First-principles data

Q: What does GAM give for orthorhombic Cs₂Li₂ZrSe₄ (space group C222, #21) (remark: doubtful)?
A: The mean electron effective mass is 1.35 electron masses.

Q: What does HISS give for C4H5BrClN3 (space group P-1) (+4.5% biaxial strain in the (001) plane)?
A: The mean electron effective mass is 2.99 electron masses.

Q: What does SCAN give for C8H6I4 (space group P-1) (at 4.5 GPa)?
A: The mean electron effective mass is 1.82 electron masses.

Task: estimate the r2SCAN+D3(BJ) result for tetragonal CH₄N₂Se (space group P-42₁m, #113) (+3% biaxial strain in the (001) plane) (remark: doubtful: the result may have an error that comes from the set-up or the analysis).
Answer: mean electron effective mass 2.08 electron masses

Q: What does GGA-PBEsol give for chalcopyrite copper aluminum ditelluride (-1.6% uniaxial strain along [100])?
A: The mean electron effective mass is 0.10 electron masses.

Q: What does HSE06 give for orthorhombic tridymite (silica) (space group C222₁, #20) (-1% uniaxial strain along [100])?
A: The mean electron effective mass is 0.54 electron masses.
As measured, SiO2 (amorphous) has an electron mass of 0.5 m_e (film, tunnelling effective mass, thermally grown thin oxide, Fowler-Nordheim tunnelling).

Q: What does rVV10 give for triclinic C₇H₇ClO₄ (space group P-1, #2) (at 2 GPa) (remark: doubtful: two programs disagree under rVV10)?
A: The mean electron effective mass is 6.30 electron masses.

Q: What does MGGAC give for orthorhombic carbon ditelluride (space group Pnma, #62)?
A: The mean electron effective mass is 0.97 electron masses.

Task: estimate the vdW-DF2 result for rhombohedral In₃GaSe₃S (space group R3m, #160) (+1.2% shear strain between [11-20] and [0001]).
Answer: mean electron effective mass 0.08 electron masses

Task: estimate the GLLB-SC result for N2O (space group Pnma) (at 2 GPa) (remark: doubtful).
Answer: mean electron effective mass 5.09 electron masses

Task: estimate the HSE06 result for tetragonal potassium niobate (space group P4mm, #99) (+1.8% shear strain between [110] and [001]) (remark: doubtful: the cells may differ in a second way, such as a distortion that only some of them made, so their differences needn't come from the stated change).
Answer: mean electron effective mass 0.52 electron masses

Q: What does TPSS give for monoclinic Sr₂BiSbO₄BrCl (space group Pm, #6) (at 2 GPa)?
A: The mean electron effective mass is 0.83 electron masses.

Task: estimate the MVS result for O3-NaScO₂.
Answer: mean electron effective mass 1.14 electron masses

Q: What does LDA give for triclinic C₁₂H₂₄N₂S₂ (space group P-1, #2) (at 4.5 GPa)?
A: The mean electron effective mass is 2.63 electron masses.

Task: estimate the HSE06+D3 result for hexagonal RuN₃O₃Br (space group P6₃mc, #186) (on the lattice of FeN3O3Br) (remark: doubtful).
Answer: mean electron effective mass 9.28 electron masses

Task: estimate the rSCAN result for monoclinic TiSi₂O₆ (space group C2, #5) (remark: doubtful).
Answer: mean electron effective mass 6.48 electron masses

Task: estimate the r²SCAN result for rhombohedral Ga₄B₃As₇ (space group R3, #146).
Answer: mean electron effective mass 0.31 electron masses

Task: estimate the rVV10 result for α-carbon tetrafluoride (at 1.5 GPa).
Answer: mean electron effective mass 0.66 electron masses

Q: What does rev-vdW-DF2 give for cubic silicon tetrabromide (space group I-43m, #217) (at 1 GPa) (remark: doubtful: two programs disagree under rev-vdW-DF2)?
A: The mean electron effective mass is 1.11 electron masses.

Q: What does r²SCAN give for chalcopyrite copper gallium sulfide (-1% uniaxial strain along [110])?
A: The mean electron effective mass is 0.17 electron masses.
In experiments on unstrained CuGaS2 (I-42d), the electron mass is 0.13 m_e (phase-shift-difference).

Q: What does r2SCAN+D3(BJ) give for Mg2CdBr6 (space group C2/m)?
A: The mean electron effective mass is 0.40 electron masses.

Q: What does HSE06 give for rhombohedral Cs₃MoO₃H₃ (space group R3, #146) (+2% uniaxial strain along [1-100]) (remark: doubtful: the cell's symmetry or starting geometry may have kept it from a lower structure)?
A: The mean electron effective mass is 0.98 electron masses.

Task: estimate the r2SCAN+D3(BJ) result for monoclinic C₄H₄Cl₂HgN₂O (space group P2₁/c, #14) (remark: doubtful: two programs disagree under rVV10).
Answer: mean electron effective mass 2.14 electron masses

Task: estimate the HSE06 result for trigonal Cd₅ZnS₅Te (space group P3m1, #156).
Answer: mean electron effective mass 0.16 electron masses

Task: estimate the GGA-PBEsol result for triclinic SrCaSnGeSe₄ (space group P-1, #2) (remark: doubtful: it relaxed to a cell whose proportions differ from the given one's by over 8%).
Answer: mean electron effective mass 0.41 electron masses

Q: What does TPSS give for orthorhombic Ge₂HfSiO₈ (space group Pmmm, #47)?
A: The mean electron effective mass is 0.36 electron masses.

Task: estimate the HSE06+D3 result for triclinic C₁₀H₁₄O₄Pt (space group P-1, #2) (-2.4% biaxial strain in the (001) plane).
Answer: mean electron effective mass 2.15 electron masses

Q: What does LDA give for HfMo2S8 (space group P-3m1)?
A: The mean electron effective mass is 0.77 electron masses.

Q: What does GFN1-xTB (tight binding) give for monoclinic Si₃C₄ (space group C2/m, #12)?
A: The mean electron effective mass is 0.65 electron masses.

Q: What does r2SCAN+D3(BJ) give for tetragonal LuBiO₄ (space group I4₁/a, #88)?
A: The mean electron effective mass is 0.30 electron masses.

Task: estimate the GGA-PBEsol result for monoclinic YCO (space group C2/m, #12).
Answer: mean electron effective mass 0.78 electron masses

Q: What does r2SCAN+D3(BJ) give for rhombohedral C₄Cl₃CoO₄Sn (space group R3, #146)?
A: The mean electron effective mass is 2.85 electron masses.